Calculated properties

Calculations on the reaction N2H4* → 2 NH2* on Rh(211) precovered with 1.7 (EtCp) per nm² (1.78 nm² surface supercell) with rev-vdW-DF2 (remark: this method missed its lab check on clean surfaces' barriers; any barrier to entering the layer is left out) yield an energy of the activated complex relative to the reactant in the gas phase of -1.17 eV.